First-principles data

Rb2AgAuH6 (I4/mmm), (100) surface, 5.8 Å film by DFT-HSE06 -> electron affinity 1.5 eV
MgZnSe2 (Pmc21), (010) surface, 14.2 Å film by PBEsol+D3 -> electron affinity 3.8 eV
Ca2CdAs2(110) surface (Cmc2_1), 12.4 Å film by DFT (LDA) -> electron affinity 2.7 eV
CrGaSe3 (P2_1/m), nanosheet, 1 layer by DFT-HSE06 -> electron affinity 4.5 eV
RbKAuAs(110) surface (Ama2), 4.9 Å film by vdW-DF3-opt1 -> electron affinity 2.4 eV
In2AlAs3(100) surface (C2), 12.6 Å film by r2SCAN+D3(BJ) -> electron affinity 4.0 eV
Tl2HgGeTe4(100) surface (I-42m), 8.3 Å film by DFT-r2SCAN -> electron affinity 4.1 eV
SrCrF6(11-20) surface (R-3m), 7.1 Å film by DFT-HSE06 (remark: doubtful: this k-mesh is coarse for a metal) -> electron affinity 6.7 eV